Calculated properties

| crystal | symmetry | functional | result |
|---|---|---|---|
| Lu3SeS2 | P-3m1 | PET-OMAD-S (machine-learned potential) | volume 20.0 Å³ per atom |
| orthorhombic MgZr$_{3}$Ir$_{2}$NiAl$_{2}$ | Amm2 | GGA-PBEsol | resistivity at 300 K 55.6 μΩ cm |